- C15H16N2S (space group P-1): r2SCAN+rVV10 mean net atomic charge of C from Bader analysis 0.08 e, mean net atomic charge of H from Bader analysis 0.10 e, mean net atomic charge of N from Bader analysis -1.32 e, mean net atomic charge of S from Bader analysis -0.08 e
- celsian (BaAl2Si2O8): r²SCAN mean net atomic charge of Ba from Bader analysis 1.70 e, mean net atomic charge of Al from Bader analysis 2.58 e, mean net atomic charge of Si from Bader analysis 3.33 e, mean net atomic charge of O from Bader analysis -1.69 e
- C16H14F3N5O (space group #4): r2SCAN+rVV10 mean net atomic charge of C from Bader analysis 0.44 e, mean net atomic charge of H from Bader analysis 0.12 e, mean net atomic charge of O from Bader analysis -1.18 e, mean net atomic charge of N from Bader analysis -1.10 e, mean net atomic charge of F from Bader analysis -0.69 e
- CaMnF5 (space group #15): r2SCAN+U mean net atomic charge of Ca from Bader analysis 1.72 e, mean net atomic charge of Mn from Bader analysis 2.07 e, mean net atomic charge of F from Bader analysis -0.76 e
- KAsBrF3 (space group #2): r²SCAN mean net atomic charge of K from Bader analysis 0.90 e, mean net atomic charge of As from Bader analysis 1.94 e, mean net atomic charge of Br from Bader analysis -0.67 e, mean net atomic charge of F from Bader analysis -0.72 e
- CuAu-ordered InGaP2 (space group P-4m2): r²SCAN mean net atomic charge of In from Bader analysis 0.95 e, mean net atomic charge of Ga from Bader analysis 0.92 e, mean net atomic charge of P from Bader analysis -0.94 e
- CaMnSb3 (space group #57): r²SCAN mean net atomic charge of Ca from Bader analysis 1.41 e, mean net atomic charge of Mn from Bader analysis 0.61 e, mean net atomic charge of Sb from Bader analysis -0.67 e
- CdIn2Cl2F2 (space group #12): r2SCAN+rVV10 mean net atomic charge of Cd from Bader analysis 1.28 e, mean net atomic charge of In from Bader analysis 0.86 e, mean net atomic charge of Cl from Bader analysis -0.68 e, mean net atomic charge of F from Bader analysis -0.82 e
- CsGaHP3O10 (space group #13): r²SCAN mean net atomic charge of Cs from Bader analysis 0.93 e, mean net atomic charge of Ga from Bader analysis 2.15 e, mean net atomic charge of H from Bader analysis 0.68 e, mean net atomic charge of P from Bader analysis 3.89 e, mean net atomic charge of O from Bader analysis -1.54 e
- LiCuNiF6 (space group #102): r2SCAN+U mean net atomic charge of Li from Bader analysis 0.92 e, mean net atomic charge of Cu from Bader analysis 1.76 e, mean net atomic charge of Ni from Bader analysis 1.54 e, mean net atomic charge of F from Bader analysis -0.70 e
- Tb11Ni4In9 (space group #65): r²SCAN mean net atomic charge of Tb from Bader analysis 1.32 e, mean net atomic charge of Ni from Bader analysis -1.28 e, mean net atomic charge of In from Bader analysis -1.05 e
- Ni7GeSb2P2 (space group #139): r²SCAN mean net atomic charge of Ni from Bader analysis -0.03 e, mean net atomic charge of Ge from Bader analysis 0.16 e, mean net atomic charge of Sb from Bader analysis 0.28 e, mean net atomic charge of P from Bader analysis -0.25 e